GaAl2As3 (space group P3m1), (11-20) surface, 4.0 Å film by r²SCAN -> E_surf 0.7 J/m^2
(100) AuAsTe surface (space group C2/m), 17.7 Å film by HSE -> computed band gap 0.0 eV
Hf₃Sn₂S₃Se₇ (space group P3m1), arsenic dopant on a sulfur site (site 2 of 3), 1 in 9 by HSE06+D3(BJ) -> computed electronic gap between occupied and empty levels 0.000 eV
cobalt nickel indium antimonide CoNi₂InSb (space group P6̄m2) by GGA-PBEsol (remark: without LO-TO splitting) -> top zone-centre optical mode 306 cm^-1
potassium lanthanum indium chloride KLaIn₂Cl₆ (space group R3), sulfur dopant on a chlorine site (site 2 of 2), 1 in 18 by GGA-PBEsol -> energy of substitution 2.0 eV
(110) intermetallic Ba₅AgZn₄ surface (space group P4/mmm), 11.3 Å film by GGA-PBEsol -> WF 2.5 eV
titanium rhodium phosphide TiRhP (space group P6̄2m), (101̄0) surface plane, 21.5 Å film by GGA-PBEsol -> E_surf 2.6 J/m^2
lanthanum nickel silicide La₂Ni₃Si₂ (space group C2/m), (110) surface plane, 10.4 Å film by r²SCAN -> WF 3.0 eV